HSE06 gives the (100) surface plane of Nb4N5 (space group I4/m) (13.7 Å thick) a theoretical band gap of 0.0 eV.
HSE06 predicts that SnAs (space group P63/mmc) has a theoretical band gap of 0.0 eV.
HSE06 gives TaSnO3 (space group C2) (remark: doubtful: the gap is so narrow that the bands may be crossed or inverted) a theoretical band gap of 0.1 eV.
HSE06 gives FeMo4Nb5 (space group P4/mmm) a theoretical band gap of 0.0 eV.
HSE06 gives Cr2Cu2Ba2Te5S (space group Pm) (remark: doubtful) a theoretical band gap of 0.3 eV.
HSE06 predicts that the (100) surface plane of Co2BaGe2 (space group I4/mmm) (9.9 Å thick) has a theoretical band gap of 0.0 eV.
BEEF-vdW gives AlAg3Cu2Co2 (space group P4mm) a theoretical band gap of 0.0 eV.
HSE06 predicts that the (110) surface plane of ordered Hf0.5Zr1.5Au (space group P4mm) (6.9 Å thick) has a theoretical band gap of 0.0 eV.